DFT results

According to r2SCAN meta-GGA, Rb2UTe3O12 in R-3m has a net magnetic moment μ of 0.0 μB/atom.